DFT results

We ran DFT-r2SCAN on NaY2C in P63/mmc and found that its magnetic moment per atom is 0.4 μB/atom.
As measured, SrBr2 (P4/n) has a formation enthalpy of -717.6 kJ/mol (298 K). When β-SrBr2 in Fm-3m is calculated with r²SCAN+rVV10, the E_form is -2.4 eV/atom.
When Cs2K4S3 in P6322 is calculated with DFT-HSE06, the calculated E_gap is 3.2 eV.
We ran r²SCAN+rVV10 on In2ZrCl6 in Fm-3m and found that its magnetic moment per atom is 0.0 μB/atom.